Simulation summary

r²SCAN predicts that the europium manganese oxide EuMnO3 in Pnma, #62 has a computed energy gap of 0.00 eV.
GGA-PBEsol gives intermetallic Fe5Ni2 in C2/m, #12 a theoretical density of 9.07 g/cm^3, an E_hull (compound itself excluded from the hull) of 109 meV/atom and a D(E_F) of 1.18 per eV per atom.
r2SCAN+U predicts that Co2As2O5 in P-1 has a computed energy gap of 2.80 eV.
PBEsol+DMFT at 600 K, paramagnetic predicts that the bismuth niobium oxide BiNb2O6 in C2/m, #12 has a DMFT mass renormalization of 1.45, a Sommerfeld coefficient γ per formula unit from DMFT of 15.9 mJ/(mol K²), a largest unscreened (instantaneous) local moment along one axis within DMFT of 1.41 Bohr magnetons, a maximum persistent local magnetic moment along one axis in the paramagnetic state (DMFT) of 0.30 Bohr magnetons and a computed paramagnetic-phase band gap from dynamical mean-field theory of 0.0 eV.
r2SCAN+U gives the strontium iron aluminum oxide Sr2FeAlO6 in Fm-3m, #225 an E_f of -2.58 eV atom⁻¹.
r²SCAN predicts that the (110) surface of VMnGa5 in Cmmm has a specific surface energy of 1.12 J/m2.
r2SCAN+rVV10 predicts that C40 VSi2 (remark: the magnetic order is undecided) has a largest local moment of 0.17 Bohr magnetons, a magnetization of 0.06 T, an absolute value of the spin polarization at E_F of 16 % and a min(E_non-FM) − E_FM of 1 meV per magnetic atom.
r²SCAN gives the sodium platinum silicide NaPt4Si3 in P4/mmm, #123 a shear modulus of 52 GPa and a modulus of elasticity of 140 GPa.
r2SCAN+rVV10 gives (HI)(I2) in P-1, #2 an E_f of 0.01 eV atom⁻¹.
r2SCAN+rVV10 gives ordered Hg0.5Cd0.25Zn0.25S in I-42m, #121 an E_f of -0.53 eV atom⁻¹.
r²SCAN predicts that intermetallic YFe6Ga6 in Immm, #71 has an E_f of -0.28 eV atom⁻¹.
AFQMC on cohesion (with the RPA's size correction) predicts that ordered In1.5Al0.5F3 in Immm, #71 has an E_coh (AFQMC) of 4.23 eV atom⁻¹ and a fraction of the cohesive energy due to electron correlation of 32.6 %.
r2SCAN+rVV10 gives In2TeS4 in I-4, #82 (remark: the crystal is unstable) a negative of the reaction energy for O2 uptake of 4.28 eV per molecule.
HSE06+D3 predicts that GeSiS3 in P21/c (remark: relaxed again to an a axis 10% shorter than its try's) has a K_HSE06 of 30 GPa, a shear modulus of 17.6 GPa and a Young's modulus calculated with HSE06 of 44 GPa.
r²SCAN gives the (110) surface of niobium copper silicide NbCuSi in P4/nmm, #129 a specific surface energy of 2.12 J/m2.
HSE predicts that the silver copper gallium selenide AgCuGa2Se4 in I-4, #82 has a computed lowest direct bandgap of 1.32 eV, a theoretical density of 5.51 g/cm^3 and an E_hull (compound itself excluded from the hull) of 10 meV/atom.